Simulation summary

the lithium arsenide Li3As (P6/mmm, #191) was studied in DFT (PBE), where its net magnetization equals 0.0 μ_B/atom. Within r2SCAN meta-GGA, intermetallic Rh2HfGa (Fm-3m, #225) is found to have a net magnetization of 0.1 μ_B/atom. intermetallic Li2AgSn (Fm-3m, #225) was studied in DFT (PBE), where its net magnetization equals 0.0 μ_B/atom. Within r2SCAN meta-GGA, intermetallic CaMgAu2 (P21/m, #11) is found to have a net magnetization of 0.0 μ_B/atom. TcO5S (Pna21, #33) was studied in r2SCAN meta-GGA, where its net magnetization equals 0.0 μ_B/atom. SnGe2Cl4 (P-3m1, #164) was studied in HSEsol, where its net magnetization equals 0.0 μ_B/atom. SrIn2O4 (Pnma) was studied in r2SCANh, where its net magnetization equals 0.0 μ_B/atom. BiBeI4 (P422) was studied in r2SCAN+rVV10, where its net magnetization equals 0.0 μ_B/atom. Within r2SCAN meta-GGA, the vanadium iron iridium silicide V4FeIrSi2 (Pm, #6) is found to have a net magnetization of 0.2 μ_B/atom. Within DFT (PBE), the rubidium palladium hydride Rb3PdH3 (P4/mmm, #123) is found to have a net magnetization of 0.0 μ_B/atom. Within r2SCAN meta-GGA, RbBiF4 (P4/mmm) is found to have a net magnetization of 0.0 μ_B/atom. LaSnBr5 (Amm2) was studied in optB86b-vdW, where its net magnetization equals 0.0 μ_B/atom.